{"formula": "MgCa2Li4Si2N6", "sg": "C2/m", "case": "indium incorporated on the silicon sublattice, 1 of 4 replaced", "xc": "DFT-r2SCAN", "a-axis lattice constant [Å]": 5.969, "lattice parameter b [Å]": 10.02, "cell parameter along the c axis [Å]": 5.655, "average of the 4 shortest interatomic distances from the doping site [Å]": 2.114, "relative change in volume per atom [%]": 5.452}
{"formula": "Rh3Cu3S8", "sg": "R-3m", "case": "P substituting for S (next to 1 Cu and 3 Rh), 3.12% P", "xc": "DFT-r2SCAN", "a-axis lattice constant [Å]": 6.887, "cell parameter along the c axis [Å]": 17.11, "average of the 4 shortest interatomic distances from the doping site [Å]": 2.287, "relative change in volume per atom [%]": -0.279}
{"formula": "InAg2Ho", "sg": "Fm-3m", "case": "magnesium incorporated on the indium sublattice, 1 of 8 replaced", "xc": "DFT-PBEsol", "a-axis lattice constant [Å]": 6.905, "average of the 8 shortest interatomic distances from the doping site [Å]": 2.941, "relative change in volume per atom [%]": 0.152}
{"formula": "TiSi3O8", "sg": "P3", "xc": "DFT-HSE06", "a-axis lattice constant [Å]": 5.248, "cell parameter along the c axis [Å]": 8.868}
{"formula": "Al2BP2As", "sg": "P3m1", "xc": "DFT-r2SCAN", "a-axis lattice constant [Å]": 3.713, "cell parameter along the c axis [Å]": 9.230}
{"formula": "Sr2ZnO2I2", "case": "N substituting for O in a sheet, 1 in 8", "xc": "DFT-r2SCAN", "a-axis lattice constant [Å]": 4.126, "vertical distance between the top and bottom atoms [Å]": 6.671, "average of the 2 shortest interatomic distances from the doping site [Å]": 2.023, "relative variation of the area per atom [%]": 0.016}
{"formula": "Zn3Cd2Mg3S8", "sg": "Pm", "case": "antimony incorporated on the magnesium sublattice (site 3 of 3), 1 of 6 replaced", "xc": "DFT-r2SCAN", "a-axis lattice constant [Å]": 6.903, "lattice parameter b [Å]": 3.939, "cell parameter along the c axis [Å]": 13.23, "average of the 4 shortest interatomic distances from the doping site [Å]": 2.720, "relative change in volume per atom [%]": 1.449}
{"formula": "Sn3O4", "sg": "P21/c", "case": "Na substituting for Sn (3-fold site), 1 in 12", "xc": "r2SCAN+rVV10", "a-axis lattice constant [Å]": 7.846, "lattice parameter b [Å]": 4.841, "cell parameter along the c axis [Å]": 5.825, "average of the 3 shortest interatomic distances from the doping site [Å]": 2.204, "relative change in volume per atom [%]": -2.380}